| compound | symmetry | method | result |
|---|---|---|---|
| Cs₃LiAu₄ | Pmmn | DFT-r2SCAN | volumetric mass density 6.66 g cm⁻³; energy above the lowest-energy combination of other phases 99 meV per atom; cohesive energy (E_coh) 2.47 eV/atom |
| MgTa₃C₄ | Pm-3m | DFT-PBEsol | volumetric mass density 11.73 g cm⁻³; total DOS at the Fermi energy 0.27 per eV per atom |
| nickel tellurite | Pnma | DFT-r2SCAN | volumetric mass density 6.71 g cm⁻³; cohesive energy (E_coh) 4.18 eV/atom |
| SnS₄ | P1 | r2SCAN+rVV10 | volumetric mass density 3.23 g cm⁻³; energy above the lowest-energy combination of other phases 27 meV per atom; cohesive energy (E_coh) 3.44 eV/atom |
| CaHfS3 | Pnma | DFT-r2SCAN | volumetric mass density 4.78 g cm⁻³; energy above the lowest-energy combination of other phases 30 meV per atom; cohesive energy (E_coh) 5.50 eV/atom |
| NiTiF₆ | R-3 | r2SCAN+U+rVV10 | volumetric mass density 3.83 g cm⁻³; energy above the lowest-energy combination of other phases -47 meV per atom |
| KYCu₂As₂ | P-3m1 | DFT-r2SCAN | volumetric mass density 5.16 g cm⁻³; cohesive energy (E_coh) 3.89 eV/atom; total DOS at the Fermi energy 0.155 per eV per atom |
| MnFeBr4 | R-3m | r2SCAN+U+rVV10 | volumetric mass density 4.54 g cm⁻³; energy above the lowest-energy combination of other phases 2 meV per atom |